Calculated properties

| Compound | System | Theory | Remark | C11 [GPa] | C12 [GPa] | C13 [GPa] | C33 [GPa] | C44 [GPa] |
|---|---|---|---|---|---|---|---|---|
| wz-AlN with a cation-site B concentration of 16.7% | (0001) thin film under +2% biaxial strain, one quasirandom Al₄₀B₈N₄₈ supercell, monodomain state | r²SCAN | not checked against measurements | 370 | 119 | 113 | 355 | 128 |